First-principles data

MnP-type NiSi (Pnma), neutral Si vacancy, Si-rich by DFT-r2SCAN -> formation enthalpy 1.69 eV
ScCr6Ge6 (Amm2), neutral Cr vacancy, site 4c at 0.25 0 0.48, Cr-rich by DFT-r2SCAN -> formation enthalpy 0.57 eV
YTaN2 (Pnma), neutral Y vacancy, Y-rich by DFT-r2SCAN -> formation enthalpy 4.11 eV
NbO (Pm-3m), neutral O vacancy, O-rich by DFT-r2SCAN -> formation enthalpy 6.08 eV
Sr-Pt-Zn-Al compound SrPt2ZnAl (I-4m2), neutral vacancy on the aluminum sublattice, Al-rich by DFT-r2SCAN -> formation enthalpy 2.21 eV
Sc3RuSi3 (scandium ruthenium silicide) (Pnma), neutral vacancy on the silicon sublattice, Si-rich growth conditions, 4c site at fractional coordinates (0.34, 0.25, 0.75) by DFT-r2SCAN -> formation enthalpy 3.00 eV
LuBiO4 (C2/c), neutral Bi vacancy, Bi-rich by DFT-r2SCAN -> formation enthalpy 6.45 eV
Pt-In compound Pt3In2 (P63/mmc), neutral vacancy on the indium sublattice, 2b position, fractional coordinates (0, 0, 0.25), indium-rich conditions by DFT-r2SCAN -> formation enthalpy 2.90 eV
CaHfO3 (calcium hafnium oxide) (R-3), neutral vacancy on the hafnium sublattice, Hf-rich by DFT-r2SCAN -> formation enthalpy 16.10 eV
HfZr4N (hafnium zirconium nitride) (C2/c), neutral vacancy on the zirconium sublattice, Wyckoff site 8f, x = 0.1, y = 0.41, z = 0.95, Zr-rich chemical potential by DFT-r2SCAN -> formation enthalpy 3.22 eV
Mn2GeS4 (Pnma), neutral vacancy on the sulfur sublattice, S-rich growth conditions, 4c site at fractional coordinates (0.09, 0.25, 0.78) by DFT-r2SCAN -> formation enthalpy 1.61 eV
brookite TiO2 (Pbca), neutral Ti vacancy, Ti-rich by DFT-r2SCAN -> formation enthalpy 13.81 eV